DFT results

At the DD-RSH-CAM level, Zr on the C site in silicon carbodiimide nitride (Si2CN4) in Aea2, No. 41 (remark: this charge state isn't settled) shows a r_min(Zr–N), charge state q = 0 of 1.85 angstrom, a Zr dopant offset from the lattice site at q = 0 of 1.46 angstrom, a r_min(Zr–N), charge state q = -1 of 1.87 angstrom, a Zr dopant offset from the lattice site at q = -1 of 1.33 angstrom, a r_min(Zr–N), charge state q = -2 of 1.88 angstrom and a Zr dopant offset from the lattice site at q = -2 of 1.72 angstrom.